ZrNiGe (P63mc), (10-10) surface, 10.6 Å film; MGGAC; work function φ 4.92 eV
YHfNi2Al4(010) surface (No. 38), 10.1 Å thick film; HSE06; work function φ 4.18 eV
Heusler Zr2TiAl(110) surface, 4.8 Å thick film; HSEsol; work function φ 3.68 eV
MoRu2Ni2(110) surface (No. 107), 5.5 Å thick film; HISS; work function φ 4.70 eV
Sr2AgAl (P21/m), (010) surface, 11.6 Å film; PBEsol; work function φ 2.84 eV
ScAu2Si(110) surface (No. 63), 11.1 Å thick film; LDA; work function φ 4.99 eV
AuAgIn(110) surface (No. 107), 9.0 Å thick film; HSE06 (remark: doubtful); work function φ 4.24 eV
InSnBi, slab cut parallel to the (100) plane, thickness ≈ 9 Å, Hg substituted for the outermost In; GAM; work function φ 3.83 eV